Calculated properties

SnTeSe4 in C2/m by r2SCAN+rVV10 -> Sn 5s orbital occupancy per atom 1.3, VBM-referenced center of mass of the occupied Sn 5s partial DOS -8.02 eV, Sn 5p orbital occupancy per atom 2.1, Te 5s orbital occupancy per atom 2.0, VBM-referenced center of mass of the occupied Te 5s partial DOS -11.52 eV, Te 5p orbital occupancy per atom 3.2
Ce3PuO8 in Cmmm by r2SCAN+U -> Ce 5d orbital occupancy per atom 1.3, VBM-referenced center of mass of the occupied Ce 5d partial DOS -3.38 eV, Ce 4f orbital occupancy per atom 0.8, VBM-referenced center of mass of the occupied Ce 4f partial DOS -1.81 eV, Pu 6d orbital occupancy per atom 1.3, VBM-referenced center of mass of the occupied Pu 6d partial DOS -3.44 eV
(H3O)Ga(H5O2)F5·2H2O in Pc by r2SCAN+rVV10 -> H 1s orbital occupancy per atom 0.4, VBM-referenced center of mass of the occupied H 1s partial DOS -6.17 eV, F 2p orbital occupancy per atom 5.6, VBM-referenced center of mass of the occupied F 2p partial DOS -1.92 eV
YNbSi in P4/nmm by DFT (r2SCAN) -> Y 4d orbital occupancy per atom 2.1, DOS-weighted average of E − E_F over occupied Y 4d states -1.80 eV, Nb 4d orbital occupancy per atom 4.3, DOS-weighted average of E − E_F over occupied Nb 4d states -1.91 eV, Si 3p orbital occupancy per atom 3.1, DOS-weighted average of E − E_F over occupied Si 3p states -2.48 eV
CeY2Pb7 in Cmmm by DFT (r2SCAN) -> Ce 5d orbital occupancy per atom 2.2, DOS-weighted average of E − E_F over occupied Ce 5d states -2.58 eV, Ce 4f orbital occupancy per atom 1.2, DOS-weighted average of E − E_F over occupied Ce 4f states -0.47 eV, Y 4d orbital occupancy per atom 2.1, DOS-weighted average of E − E_F over occupied Y 4d states -2.05 eV
CaTiW(PO4)3 in Cc by r2SCAN+U -> O 2p orbital occupancy per atom 5.1, VBM-referenced center of mass of the occupied O 2p partial DOS -5.53 eV
CuAg2Au in P4mm by DFT (r2SCAN) -> Cu 3d orbital occupancy per atom 9.8, DOS-weighted average of E − E_F over occupied Cu 3d states -2.52 eV, Ag 4d orbital occupancy per atom 9.9, DOS-weighted average of E − E_F over occupied Ag 4d states -4.83 eV, Au 5d orbital occupancy per atom 9.8, DOS-weighted average of E − E_F over occupied Au 5d states -4.65 eV
C14H14CdCl2N2O4 in P-1 by r2SCAN+rVV10 -> N 2p orbital occupancy per atom 4.1, VBM-referenced center of mass of the occupied N 2p partial DOS -5.98 eV, H 1s orbital occupancy per atom 0.6, VBM-referenced center of mass of the occupied H 1s partial DOS -6.42 eV, Cd 4d orbital occupancy per atom 10, VBM-referenced center of mass of the occupied Cd 4d partial DOS -7.40 eV
Na3InPa2Te6 in C2/m by r2SCAN+rVV10 -> In 5s orbital occupancy per atom 1.8, VBM-referenced center of mass of the occupied In 5s partial DOS -3.28 eV, In 5p orbital occupancy per atom 1.3, Pa 6d orbital occupancy per atom 2.5, Pa 5f orbital occupancy per atom 1.8, VBM-referenced center of mass of the occupied Pa 5f partial DOS -1.05 eV
HfNb2As in Cmcm by DFT (r2SCAN) -> Hf 5d orbital occupancy per atom 3.0, DOS-weighted average of E − E_F over occupied Hf 5d states -1.90 eV, Nb 4d orbital occupancy per atom 4.3, DOS-weighted average of E − E_F over occupied Nb 4d states -2.03 eV, As 4s orbital occupancy per atom 1.4, DOS-weighted average of E − E_F over occupied As 4s states -12.39 eV
Zn3Co2Fe12O24 in Imm2 by r2SCAN+U -> O 2p orbital occupancy per atom 5.2, VBM-referenced center of mass of the occupied O 2p partial DOS -3.26 eV
Sr4Ti3IrO12 in P4/m by DFT (r2SCAN) -> Ti 3d orbital occupancy per atom 2.0, VBM-referenced center of mass of the occupied Ti 3d partial DOS -4.31 eV, Ir 5d orbital occupancy per atom 6.6, VBM-referenced center of mass of the occupied Ir 5d partial DOS -3.78 eV, O 2p orbital occupancy per atom 5.1, VBM-referenced center of mass of the occupied O 2p partial DOS -3.50 eV